β-cristobalite SiO<sub>2</sub> (I-42d), (001) in-plane biaxial strain of +0.8%
functional: DFT (PBEsol)
energy relative to the unstrained structure: 0.161 meV atom⁻¹
⟨σ<sub>∥</sub>⟩ (tension positive): 0.322 GPa

AuAgCl<sub>6</sub> (P312), strained +1.12% in shear between [0001] and [1-100]
functional: DFT (PBEsol)
energy relative to the unstrained structure: 0.086 meV atom⁻¹
shear stress: 0.108 GPa